Computed values

| Crystal | Symmetry | System | Functional | Ionization potential [eV] |
|---|---|---|---|---|
| Al2B3GaN6 (10-10) | P31m, #157 | d_slab = 4.3 Å | r2SCAN meta-GGA | 5.2 |
| Br2Cl2Cs2Pb (100) | I4/mmm, #139 | d_slab = 8.4 Å | HISS | 6.2 |